Task: estimate the GW (G₀W₀@r²SCAN) result for S3 Tl2 Zr1 (space group P21/m).
Answer: calculated least direct gap 1.70 eV, quasiparticle weight at valence top 0.76, quasiparticle weight at conduction bottom 0.75, calculated band gap with spin-orbit coupling 1.69 eV and calculated least direct gap with spin-orbit coupling 1.69 eV

Q: What does r2SCAN give for As1 N2 Pa2 (space group P-3m1)?
A: The formation energy is -1.8 eV/atom.

Q: What does HSE06 give for C6H20CuN10 (space group P-1)?
A: The calculated least direct gap is 3.78 eV.

Task: estimate the r²SCAN+rVV10 result for Ag1 Bi1 Mg1 (space group F-43m).
Answer: calculated band gap with spin-orbit coupling 0.00 eV

Task: estimate the r²SCAN+rVV10 result for Ra2 S6 Th1 (space group P42/nmc).
Answer: energy above hull 0.0 meV/atom, cohesive energy 5.03 eV/atom, density 5.77 g/cm³ and formation energy with spin-orbit coupling -1.900 eV/atom

Task: estimate the r2SCAN result for Cu2 Fe1 Pd3 (space group Cmmm).
Answer: states at the Fermi level 0.47 per eV per atom

Task: estimate the r2SCAN result for In3 Mg1 Rh1 Sc1 (space group Pmma).
Answer: colour CIELAB (L*) 81, colour CIELAB (a*) 0.00, colour CIELAB (b*) 2 and colour CIELAB (C*) 2

Task: estimate the r2SCAN result for LaMgAg4Zn2 (space group R-3m).
Answer: colour CIELAB (L*) 87, colour CIELAB (a*) 0.00, colour CIELAB (b*) 12 and colour CIELAB (C*) 12